MoNi₄/ZnO(0001) metal-semiconductor junction | r²SCAN with HSE06 band edges (remark: this method failed its lab check) | Schottky barrier height for electrons 0.45 eV | Schottky barrier height for holes 2.05 eV
HfO₂(100) [Pca2₁] covered by Nb₃Au(100) [Pm3̄n] | r²SCAN+rVV10 with HSE06 band edges (remark: this method failed a lab check: a barrier's change between two metals on one substrate) | Schottky barrier height for electrons 1.25 eV | Schottky barrier height for holes 4.79 eV
Tb/AlGaAs₂(110) metal-semiconductor junction | r²SCAN with HSE06 band edges (remark: this method failed a lab check: a barrier's change between two contacts on one III–V crystal; this method failed a lab check: a barrier's change between two nitrides or other such compounds on Si or Ge; 4f levels left out) | Schottky barrier height for electrons 0.66 eV | Schottky barrier height for holes 1.08 eV
Sr(111) in contact with LaOCl(001) | r²SCAN+rVV10 with HSE06 band edges | Schottky barrier height for electrons 0.53 eV
TiSi/AlGaN₂(0001̄) metal-semiconductor junction | r²SCAN with HSE06 band edges (remark: this method failed its lab check) | Schottky barrier height for electrons 1.40 eV | Schottky barrier height for holes 2.79 eV
ScIn₃/O-terminated diamond(110) metal-semiconductor junction | r²SCAN with HSE06 band edges (remark: this method failed its lab check) | Schottky barrier height for electrons 4.38 eV | Schottky barrier height for holes 0.92 eV
RbLuSe₂(0001) [R3̄m] covered by CrSb(0001) [P6₃/mmc] | r²SCAN+rVV10 with HSE06 band edges (remark: this method failed a lab check: a barrier's change between two metals on one substrate) | Schottky barrier height for electrons 2.67 eV | Schottky barrier height for holes -0.01 eV
Ni(001) in contact with bixbyite-structured In₂O₃(110) | r²SCAN+rVV10 with HSE06 band edges | Schottky barrier height for electrons -0.12 eV
HfSiO₄(101) [I4₁/amd] covered by YH₂(110) [Fm3̄m] | r²SCAN+rVV10 with HSE06 band edges (remark: this method failed a lab check: a barrier's change between two metals on one substrate) | Schottky barrier height for electrons 2.34 eV | Schottky barrier height for holes 4.95 eV
Gd/BAs(110) metal-semiconductor junction | r²SCAN with HSE06 band edges (remark: this method failed a lab check: a barrier's change between two contacts on one III–V crystal; this method failed a lab check: a barrier's change between two nitrides or other such compounds on Si or Ge; 4f levels left out) | Schottky barrier height for electrons 1.41 eV | Schottky barrier height for holes 0.35 eV
C49-TiSi2 on N-terminated diamond(110) | r²SCAN with HSE06 band edges (remark: this method failed its lab check) | Schottky barrier height for electrons 2.94 eV | Schottky barrier height for holes 2.36 eV
Zr₅Si₃/Ga₂AsSb(001) metal-semiconductor junction | r²SCAN with HSE06 band edges (remark: this method failed a lab check: a barrier's change between two contacts on one III–V crystal; this method failed a lab check: a barrier's change between two nitrides or other such compounds on Si or Ge) | Schottky barrier height for electrons 0.10 eV | Schottky barrier height for holes 0.31 eV
ScIr₂/AlN(101̄0) metal-semiconductor junction | r²SCAN with HSE06 band edges (remark: this method failed its lab check) | Schottky barrier height for electrons 2.90 eV | Schottky barrier height for holes 2.71 eV
a-TaO₁.₈₂N₀.₄₅/Ge interface | r²SCAN with hybrid band edges (remark: a learned potential made the glass; this method failed its lab check) | conduction-edge offset (insulator relative to the semiconductor) 1.227 eV | valence-edge offset (hole barrier) 2.331 eV
ZrN(100)/monolayer antimonene junction | r²SCAN+rVV10 with HSE06 band edges (remark: the sheet didn't stay whole; this method failed a lab check: a barrier's change between two contacts, against spectra) | Schottky barrier height for electrons 0.565 eV | Schottky barrier height for holes 0.904 eV
interfacial Sn occupying the Ga site at the Pt(311)/GaN(101̄0) contact, 2.02×10¹⁴ per cm² | hybrid DFT (HSE06) (remark: a lone dopant may differ; an idealized interface; the same calculation in r2SCAN failed its lab check on Si and Ge) | n-type Schottky barrier Φ_Bn 1.66 eV | SBH for holes 1.53 eV
LaZn₅/AlGaN₂(101̄0) metal-semiconductor junction | r²SCAN with HSE06 band edges (remark: this method failed its lab check) | Schottky barrier height for electrons 1.80 eV | Schottky barrier height for holes 2.39 eV
Zn/InAlP₂(001) metal-semiconductor junction | r²SCAN with HSE06 band edges (remark: this method failed a lab check: a barrier's change between two contacts on one III–V crystal; this method failed a lab check: a barrier's change between two nitrides or other such compounds on Si or Ge) | Schottky barrier height for electrons 1.16 eV | Schottky barrier height for holes 1.07 eV
V₃Pd/ZnTe(001) metal-semiconductor junction | r²SCAN with HSE06 band edges (remark: this method failed its lab check) | Schottky barrier height for electrons 1.44 eV | Schottky barrier height for holes 0.52 eV
BaSb₂O₆(101̄2) [P3̄1m] covered by Ni(100) [Fm3̄m] | r²SCAN+rVV10 with HSE06 band edges (remark: this method failed a lab check: a barrier's change between two metals on one substrate) | Schottky barrier height for electrons 0.82 eV | Schottky barrier height for holes 4.04 eV
Tl(0001) in contact with PbWO₄(101) | r²SCAN+rVV10 with HSE06 band edges | Schottky barrier height for electrons 1.53 eV
a-Ta₀.₇Si₀.₃O₂.₀₁N₀.₂₂/GaN interface | r²SCAN with hybrid band edges (remark: a learned potential made the glass; this method failed a lab check: barrier for electrons) | conduction-edge offset (insulator relative to the semiconductor) 1.617 eV
TaB₂/CdTe(110) metal-semiconductor junction | r²SCAN with HSE06 band edges (remark: this method failed a lab check: a barrier's change between two contacts on one III–V crystal; this method failed a lab check: a barrier's change between two nitrides or other such compounds on Si or Ge) | Schottky barrier height for electrons -0.19 eV | Schottky barrier height for holes 1.43 eV
amorphous Si0.8Nd0.2O1.9 on 4H-SiC | r²SCAN with hybrid band edges (remark: a learned potential made the glass; this method failed a lab check: barrier for electrons; 4f levels left out) | conduction-edge offset (insulator relative to the semiconductor) 2.437 eV